Computed values

1. additional germanium atom in the amorphous Si₄O₅N₂ matrix, q = 0, ensemble mean over amorphous models, lowest-energy site in each: r²SCAN (remark: this method missed its lab check; a learned potential made the glass) distance from Ge to its nearest atom 1.88 Å
2. Si (Fd3̄m, #227), Ge on Si's site at the 90° Shockley partial, Burgers vector 1/6⟨112⟩, line along ⟨110⟩, glide plane (111), core structure: glide set, with the single-period reconstruction, one defect per 15.4 Å of line: r²SCAN distance from Ge to its nearest atom (at the core, charge 0) 2.41 Å, Löwdin charge of Ge (at the core, charge 0) -0.07 e, distance of its best site from the core's centre (charge 0) 3.5 Å, excess Voronoi volume of its best site in the clean core (charge 0) 6.3 %
3. GaAs (F4̄3m, #216), Ge on Ga's site at the Ga core of the perfect 60° dislocation, Burgers vector 1/2⟨110⟩, line along ⟨110⟩, glide plane (111), core structure: glide set, with a 5/7 ring and a single period, one defect per 16.0 Å of line: r²SCAN distance from Ge to its nearest atom (in the bulk, charge +1) 2.46 Å, Löwdin charge of Ge (in the bulk, charge +1) 0.25 e
4. BAs (F4̄3m, #216), Ge on As's site at the As core of the 30° Shockley partial, Burgers vector 1/6⟨112⟩, line along ⟨110⟩, glide plane (111), core structure: glide set, with its core atoms paired along the line, one defect per 13.5 Å of line: r²SCAN distance from Ge to its nearest atom (in the bulk, charge -1) 2.07 Å, Löwdin charge of Ge (in the bulk, charge -1) 0.41 e